Calculated properties

With r2SCAN, we obtain for B3 Ni1 [No. 139] a net magnetization of 0.00 μB per atom.